compound & symmetry & functional & result \\
\hline
In$_3$Cu$_2$Y$_3$ & P$\bar{6}$2m & DFT (r2SCAN) & mean Bader basin volume (Y) 16.7 Å³; mean Bader basin volume (Cu) 22.1 Å³; mean Bader basin volume (In) 29.6 Å³ \\
Sr8As5Cl & I-4 & r2SCAN+rVV10 & mean Bader basin volume (Sr) 20.7 Å³; mean Bader basin volume (As) 43.5 Å³; mean Bader basin volume (Cl) 34.0 Å³ \\
Ga$_{12}$Bi$_2$Sr$_6$O$_{27}$ & R3 & DFT (r2SCAN) & mean Bader basin volume (Sr) 17.3 Å³; mean Bader basin volume (Bi) 21.3 Å³; mean Bader basin volume (Ga) 9.0 Å³; mean Bader basin volume (O) 16.1 Å³ \\
Ru$_2$NbHf & Pmma & DFT (r2SCAN) & mean Bader basin volume (Hf) 12.6 Å³; mean Bader basin volume (Nb) 13.6 Å³; mean Bader basin volume (Ru) 19.5 Å³ \\
C$_{19}$H$_{24}$Cl$_2$N$_2$O$_9$ & P1 & r2SCAN+rVV10 & mean Bader basin volume (C) 9.3 Å³; mean Bader basin volume (H) 5.7 Å³; mean Bader basin volume (O) 16.8 Å³; mean Bader basin volume (N) 11.2 Å³; mean Bader basin volume (Cl) 5.5 Å³ \\
SnBi$_4$Se$_7$ & P$\bar{3}$m1 & r2SCAN+rVV10 & mean Bader basin volume (Bi) 24.4 Å³; mean Bader basin volume (Sn) 23.0 Å³; mean Bader basin volume (Se) 32.0 Å³ \\
weberite-type ScMgNa$_2$F$_7$ & - & DFT (r2SCAN) & mean Bader basin volume (Na) 9.1 Å³; mean Bader basin volume (Mg) 4.3 Å³; mean Bader basin volume (Sc) 8.1 Å³; mean Bader basin volume (F) 16.0 Å³ \\
PtBaBr$_5$ & C2/c & r2SCAN+rVV10 & mean Bader basin volume (Ba) 28.2 Å³; mean Bader basin volume (Pt) 17.8 Å³; mean Bader basin volume (Br) 31.6 Å³ \\
BaB$_2$S$_3$O$_{13}$ & Pnma & DFT (r2SCAN) & mean Bader basin volume (Ba) 23.2 Å³; mean Bader basin volume (B) 1.2 Å³; mean Bader basin volume (S) 3.5 Å³; mean Bader basin volume (O) 15.4 Å³ \\
K$_4$CsBr$_5$ & Immm & r2SCAN+rVV10 & mean Bader basin volume (Cs) 38.4 Å³; mean Bader basin volume (K) 22.7 Å³; mean Bader basin volume (Br) 48.7 Å³ \\
YPt9Sn2 & P4/mmm & DFT (r2SCAN) & mean Bader basin volume (Y) 12.0 Å³; mean Bader basin volume (Pt) 17.8 Å³; mean Bader basin volume (Sn) 13.6 Å³ \\
C4H12B10O4 & P-1 & r2SCAN+rVV10 & mean Bader basin volume (C) 7.4 Å³; mean Bader basin volume (H) 9.2 Å³; mean Bader basin volume (B) 5.6 Å³; mean Bader basin volume (O) 17.3 Å³ \\
ZnPrSbO & P4/nmm & DFT (r2SCAN) & mean Bader basin volume (Pr) 19.4 Å³; mean Bader basin volume (Zn) 15.8 Å³; mean Bader basin volume (Sb) 35.4 Å³; mean Bader basin volume (O) 14.0 Å³ \\
K2 S2 Te1 Ti1 & Cmcm & r2SCAN+rVV10 & mean Bader basin volume (K) 21.9 Å³; mean Bader basin volume (Ti) 10.1 Å³; mean Bader basin volume (Te) 53.3 Å³; mean Bader basin volume (S) 31.1 Å³ \\
C$_{12}$H$_9$BBr$_6$MoN$_4$O$_2$ & P$\bar{1}$ & r2SCAN+rVV10 & mean Bader basin volume (Mo) 12.7 Å³; mean Bader basin volume (B) 2.5 Å³; mean Bader basin volume (C) 9.5 Å³; mean Bader basin volume (O) 20.5 Å³; mean Bader basin volume (N) 11.0 Å³; mean Bader basin volume (H) 7.4 Å³ \\
Zn$_2$Ni$_3$Ti$_2$ & R$\bar{3}$m & DFT (r2SCAN) & mean Bader basin volume (Ti) 10.0 Å³; mean Bader basin volume (Ni) 14.7 Å³; mean Bader basin volume (Zn) 14.8 Å³ \\
hafnium diphosphide & Pnma & DFT (r2SCAN) & mean Bader basin volume (Hf) 12.3 Å³; mean Bader basin volume (P) 18.4 Å³ \\
NpCl3 & P63/m & r2SCAN+U & mean Bader basin volume (Np) 19.8 Å³; mean Bader basin volume (Cl) 26.8 Å³ \\
Ru$_4$LaP$_4$ & P4/mmm & DFT (r2SCAN) & mean Bader basin volume (La) 21.6 Å³; mean Bader basin volume (Ru) 17.5 Å³; mean Bader basin volume (P) 17.4 Å³ \\
Y$_8$Ca & I4/mmm & DFT (r2SCAN) & mean Bader basin volume (Ca) 18.6 Å³; mean Bader basin volume (Y) 35.7 Å³ \\
CrCo5 & Amm2 & DFT (r2SCAN) & mean Bader basin volume (Cr) 10.0 Å³; mean Bader basin volume (Co) 11.0 Å³ \\
YLi$_2$Cl$_5$ & Cmcm & r2SCAN+rVV10 & mean Bader basin volume (Li) 3.8 Å³; mean Bader basin volume (Y) 14.2 Å³; mean Bader basin volume (Cl) 33.6 Å³ \\
Al$_6$AuLa$_2$Ge$_4$ & R$\bar{3}$m & DFT (r2SCAN) & mean Bader basin volume (La) 23.5 Å³; mean Bader basin volume (Au) 39.5 Å³; mean Bader basin volume (Al) 9.0 Å³; mean Bader basin volume (Ge) 34.6 Å³ \\
MnNi2Pt6 & C2/m & DFT (r2SCAN) & mean Bader basin volume (Mn) 9.6 Å³; mean Bader basin volume (Ni) 10.3 Å³; mean Bader basin volume (Pt) 16.4 Å³ \\